Calculated properties

Formula & Method & Formation energy E$_{f}$ of the most favorable swap defect between two different elements [eV] \\
\hline
stannite Cu$_{2}$ZnGeSe$_{4}$ & HSE06 hybrid DFT & 0.17 \\